gas-phase dissociative ionization e⁻ + AlCl2(hfac) → AlCl2⁺ + hfac + 2 e⁻, hfac: hexafluoroacetylacetonato by r²SCAN-D4//ωB97X-D3(BJ) (remark: not checked against measurements) => thermochemical threshold Eth(0 K) 13.75 eV
gas-phase dissociative electron attachment e⁻ + GeEtCl3 → GeCl3 + C2H5⁻ by r²SCAN-D4//ωB97X-D3(BJ) (remark: not checked against measurements) => thermochemical threshold Eth(0 K) 3.37 eV